DFT results

Formula; Symmetry; Case; expt.; Functional; Remark; Result
tetragonal Mo2W4VTa; P-4m2, no. 115; -; -; MACE-MPA-0 (machine-learned potential); -; volume 15.9 Å³/atom
trigonal MoN; P31c, no. 159; As replacing Mo (AsMo) (site 1 of 2), sublattice concentration 1/24; -; r²SCAN; -; density of states within about 0.4 eV of the Fermi level 0.389 states/eV per atom
rhombohedral RhNiF6; R-3, no. 148; (10-10) facet, 5.7-Å-thick slab; -; r²SCAN; -; "mean distance to the nearest neighbour 1.899 Å; distance between the film's outermost nuclei 6.733 Å; shortest distance between two atoms 1.826 Å"
tetragonal CuMn4Ti5; P4/mmm, no. 123; (110) facet, 8.4-Å-thick slab; -; r²SCAN; doubtful; "mean distance to the nearest neighbour 2.591 Å; distance between the film's outermost nuclei 6.870 Å; shortest distance between two atoms 2.558 Å"
gamma′-Co4N; -; Ir replacing Co (IrCo) (12-fold site), sublattice concentration 1/32; -; PBEsol; -; "density of states within about 0.4 eV of the Fermi level 1.199 states/eV per atom; spin polarisation near the Fermi level -67.67 %; net spin moment of the cell 48.88 μB; largest spin moment on one atom 1.955 μB"
Sn3GeSi2; Cm; -; -; SG4; -; density of states within about 0.4 eV of the Fermi level 0.098 states/eV per atom
cubic Y2O3; -; Pb replacing Y (PbY) (site 1 of 2), sublattice concentration 1/16; -; r²SCAN; -; "net spin moment of the cell 1 μB; largest spin moment on one atom 0.202 μB"
MgAuCuO4; Imma; Ca substituting for Mg, 1 in 4; -; HSE06; doubtful: it includes the strain energy of another functional's geometry; substitution energy -0.78 eV
hexagonal GaNbTiC; P-6m2, no. 187; Si replacing C (SiC), 25% Si doping; -; PBEsol; -; density of states within about 0.4 eV of the Fermi level 0.466 states/eV per atom
cubic K2SBr6; Fm-3m, no. 225; -; -; PBEsol; -; volume 29.3 Å³/atom
Pt3Al; I4/mcm; Ga substituting for Al, 1 in 8; -; PBEsol; -; density of states within about 0.4 eV of the Fermi level 0.520 states/eV per atom
orthorhombic ZrGeSSe3; Cmc21, no. 36; -; -; SG4; doubtful: it includes the strain energy of another functional's geometry; formation energy -0.83 eV/atom
hexagonal Sn2FeZr6; P-62m, no. 189; -; -; r²SCAN-L; -; density of states within about 0.4 eV of the Fermi level 1.056 states/eV per atom
tetragonal AlNi2Mo; P4/mmm, no. 123; (110) facet, 5.7-Å-thick slab; -; MS-B86bl; -; work function 4.44 eV
tetragonal TiSn2O4; P42/mbc, no. 135; Si replacing Ti (SiTi), sublattice concentration 1/4; -; r²SCAN; -; substitution energy 2.16 eV
orthorhombic Cd3STe2; Imm2, no. 44; (010) facet, 13.3-Å-thick slab; -; SCAN; -; electron affinity 4.19 eV
tetragonal PbSr3Te4; P4/mmm, no. 123; (110) facet, 16.4-Å-thick slab; -; vdW-DF2; -; ionization potential 4.87 eV
tetragonal AlYSi; I41md, no. 109; (110) facet, 5.7-Å-thick slab; -; HSE06; -; density of states within about 0.2 eV of the Fermi level 0.396 states/eV per atom
B2 FeSi; -; Cu replacing Si (CuSi), sublattice concentration 1/16; -; PBEsol; -; density of states within about 0.4 eV of the Fermi level 0.342 states/eV per atom
Fe2Ir3Zn; P4/mmm; (101) surface, 5.2 Å film; -; PBEsol; -; calculated band gap 0.00 eV
trigonal NbTaN2; P321, no. 150; neutral Ta-on-Nb antisite (TaNb) (6-fold site), 36-site supercell, all Δμ = 0 relative to the elemental phases; -; r²SCAN; -; formation energy -0.05 eV
SrPtAgGa2; P4/nmm; -; -; PBEsol; -; lowest optical phonon at the zone centre (negative if imaginary) 51.47 cm⁻¹
tetragonal CuRh5Fe4; P4/mmm, no. 123; (101) facet, 5.8-Å-thick slab; -; r²SCAN; -; work function 4.07 eV
tetragonal SnGaCuSe4; I-4, no. 82; Ge replacing Ga (GeGa), sublattice concentration 1/5; undoped SnGaCuSe4 (tetragonal): band gap 1.42 eV; HSE06; -; "calculated widest gap near the Fermi level 1.259 eV; calculated gap between filled and empty levels 0.000 eV"